Calculated properties

Q: What does sX-LDA give for the SrH$_2$PbO$_2$Br$_2$ (010) surface (Cm) (4.0 Å thick layer)?
A: The ionization energy is 6.46 eV.

Q: What does DFT-LDA give for the neutral point defect $\mathrm{v_{Cr}}$ (next to 2 Cr and 6 V) in Cr$_5$V$_3$ (Im$\bar{3}$m) (supercell size: 32 atoms)?
A: The density of states within about 0.4 eV of the Fermi level is 0.907 states/eV per atom.

Task: estimate the r²SCAN+D3(BJ) result for As substituting for S (site 4 of 4) in TaSn3S8 (P-3m1) (1 in 24).
Answer: lattice constant a 3.588 Å, lattice constant c 23.85 Å, mean distance from the doped site to its 3 nearest neighbours 2.670 Å and change in volume per atom 0.367 %

Task: estimate the r2SCAN meta-GGA result for Ni substituting for Co (site 2 of 2) in LaYCo4 (Pmmm) (1 in 16) (remark: doubtful).
Answer: substitution energy -0.28 eV

Task: estimate the r²SCAN+D3(BJ) result for At$_2$Br (C2).
Answer: volume 42.9 Å³/atom

Task: estimate the DFT (PBEsol) result for InIr$_4$Ti$_3$ (P4/mmm).
Answer: density of states within about 0.4 eV of the Fermi level 0.646 states/eV per atom

Q: What does HSE12+SOC give for the (110) surface of BaCa3Ge2 (Pmc21) (4.3 Å film)?
A: The ionization energy is 2.18 eV.

Task: estimate the r²SCAN+D3(BJ)-ATM result for the (001) surface of YGaF6 (Fm-3m) (8.1 Å film).
Answer: surface energy 0.73 J/m2